With r²SCAN, we obtain for a (51-2) slab of Ba16Ga6O (space group C2) a surface energy σ of 0.39 J/m².
With r²SCAN, we obtain for a (102) slab of La2BC (space group P2_1/m) a surface energy σ of 0.58 J/m².
Calculations on a (10-11) slab of Hf2CN (space group P6_3/mmc) with r²SCAN yield a surface energy σ of 2.37 J/m².
Calculations on a (113) slab of NbNi6Al (space group P4/mmm) (ISPIN = 1) with r²SCAN yield a surface energy σ of 2.55 J/m².
Calculations on a (31-1) slab of RbGa4O(OH)3F8 (space group Cm) with r²SCAN yield a surface energy σ of 0.54 J/m².
Calculations on a (10-1) slab of C16H17O2N (space group P2_1) with r2SCAN+D4 yield a surface energy σ of 0.12 J/m².
Calculations on a (01-1) slab of La8AuTa7O32 (space group P1) with r²SCAN (remark: may be polar) yield a surface energy σ of 1.26 J/m².
With r²SCAN, we obtain for a (100) slab of Sc4Hf3ZrFe16 (space group P-43m) a surface energy σ of 2.39 J/m².